crystal	space group	system	theory	electronic density of states near the Fermi level (within about 0.4 eV) [states/eV per atom]
RhIr4Y2B4	Fmmm	Rh_{Ir}⁰ (site 1 of 2), 33 atoms per supercell	DFT-PBEsol	0.280
Co4Zr3Ge2Si2	Immm	V_{Si}⁰, 33 atoms per supercell	hybrid DFT (HSE06)	0.438
Co6MoTi	P4/mmm	Mo_{Ti}⁰, 32 atoms per supercell	DFT-PBEsol	0.978
monoclinic BiBaO3	C2/m	-	DFT-PBEsol	0.079